{"formula": "BaYZn2Ge2", "sg": "#164", "xc": "rev-vdW-DF2", "calculated band gap Eg [eV]": 0.00}
{"formula": "LaPtGaN", "sg": "P4/nmm", "case": "neutral Ga-on-Pt antisite, 32-atom cell", "xc": "HSE", "electronic density of states near the Fermi level (within about 0.4 eV) [states/eV per atom]": 0.255}
{"formula": "Y3Pd2", "sg": "#148", "case": "Hf_{Y} center (10-fold site), on 1 of 18 sublattice sites", "xc": "r2SCAN+SOC", "remark": "doubtful: it includes the strain energy of another functional's geometry", "substitutional energy [eV]": 0.74}
{"formula": "Na2CdSiSe4", "sg": "#121", "xc": "GGA-PBEsol", "calculated band gap Eg [eV]": 1.80}
{"formula": "Co2ZnSn4", "sg": "#166", "case": "(10-11)-oriented surface, 7.2 Å thick layer", "xc": "r2SCAN+rVV10", "work function [eV]": 4.55}
{"formula": "Ti3Co", "sg": "#44", "case": "(1 0 0)-oriented surface, 5.7 Å thick layer", "xc": "GGA-PBEsol", "electronic density of states near the Fermi level (within about 0.2 eV) [states/eV per atom]": 1.387}
{"formula": "Zr2Cu2Zn", "sg": "#127", "xc": "LDA", "electronic density of states near the Fermi level (within about 0.4 eV) [states/eV per atom]": 0.937}
{"formula": "Cu2HgSiS4", "sg": "#121", "xc": "vdW-DF2", "heat of formation [eV per atom]": -0.45}
{"formula": "LaYPt2", "sg": "Amm2", "xc": "HSE", "electronic density of states near the Fermi level (within about 0.2 eV) [states/eV per atom]": 0.543, "⟨vF⟩ [10⁵ m/s]": 5.700}
{"formula": "YNbSi", "sg": "#139", "case": "(1 0 0)-oriented surface, 7.9 Å thick layer", "xc": "vdW-DF-C09", "electronic density of states near the Fermi level (within about 0.2 eV) [states/eV per atom]": 1.135}
{"formula": "LaRuSn3", "sg": "#107", "case": "(1 0 0)-oriented surface, 9.5 Å thick layer", "xc": "optPBE-vdW", "work function [eV]": 4.28}
{"formula": "FeCo3Ni2", "sg": "C2/m", "xc": "GGA-PBEsol", "minimum nearest-neighbour distance [Å]": 2.443}
{"formula": "Na6P2SbSe7", "sg": "R3m", "case": "far pair", "xc": "GGA-PBEsol", "calculated widest gap in the density of states around EF [eV]": 0.314, "calculated energy separation between the highest filled and lowest empty states [eV]": 0.000}
{"formula": "ordered Ga0.625Al0.375P0.625As0.375", "sg": "#6", "case": "S_{P} center (site 5 of 5), on 1 of 10 sublattice sites", "xc": "HSE", "calculated widest gap in the density of states around EF [eV]": 0.520, "calculated energy separation between the highest filled and lowest empty states [eV]": 0.000}
{"formula": "K2V2H3FCl4", "sg": "#69", "xc": "r²SCAN", "remark": "doubtful: it includes the strain energy of another functional's geometry", "mixing energy relative to KVF2Cl2 and KVH2Cl2 in the P4/mmm structure [meV/atom]": -10.63}
{"formula": "CsNaPH", "sg": "#156", "case": "(11-20)-oriented surface, 5.1 Å thick layer", "xc": "rMS-RPBEl", "calculated smallest valence-to-conduction band gap at the same k-point [eV]": 0.625}
{"formula": "AgAu3Hg4Se4", "sg": "#2", "xc": "SOGGA", "remark": "doubtful: the gap is so narrow that the bands may be inverted", "me* [mₑ]": 0.15}
{"formula": "AuTlS2", "sg": "#127", "xc": "HSE", "average volume per atom [Å3/atom]": 25.8}
{"formula": "Ba3La3YO9", "sg": "#146", "xc": "SevenNet-l3i5 (machine-learned potential)", "incompressibility [GPa]": 89}
{"formula": "FeRh2In", "sg": "Fm-3m", "case": "(110) surface, 8.7 Å film", "xc": "r2SCAN+rVV10", "work function [eV]": 4.63}
{"formula": "Sc4SiSe3", "sg": "#139", "xc": "GGA-PBEsol", "elastic modulus C33 [GPa]": 192.4, "elastic modulus C44 [GPa]": 38.13, "Poisson's ratio (Voigt–Reuss–Hill average)": 0.242, "longitudinal wave speed cL in a polycrystal [km s⁻¹]": 5.871, "transverse wave speed cT in a polycrystalline solid [km s⁻¹]": 3.427, "θD from the mean sound velocity [K]": 419.2}
{"formula": "RbSnCl3", "sg": "R-3", "case": "neutral Sn-on-Cl antisite, 30-atom cell, from the pure elements", "xc": "GGA-PBEsol", "defect formation energy [eV]": 4.44}
{"formula": "ordered CuGaS0.5Te1.5", "sg": "#5", "case": "Pb_{Cu} center, on 1 of 8 sublattice sites", "xc": "r²SCAN", "length of lattice vector a [Å]": 13.11, "unit-cell parameter b [Å]": 6.009, "c [Å]": 5.819, "mean nearest-neighbor distance dNN of the dopant site [Å]": 2.882, "volumetric strain based on volume per atom [%]": 3.890}
{"formula": "Y4AsSe3", "sg": "Cmmm", "case": "neutral Se vacancy (site 2 of 2), 32-atom cell, from the pure elements", "xc": "PET-OMat-S (machine-learned potential)", "defect formation energy [eV]": 3.87}